Computed values

Sn2AuLa in Immm by r²SCAN → states at the Fermi level 0.37 per eV per atom
Pu3ThK4S8 in R-3m by r²SCAN+rVV10 → states at the Fermi level 0.58 per eV per atom
Au6Ag in R-3 by r²SCAN → states at the Fermi level 0.27 per eV per atom
Ti6PdAl3 in P21/m by r²SCAN → states at the Fermi level 0.62 per eV per atom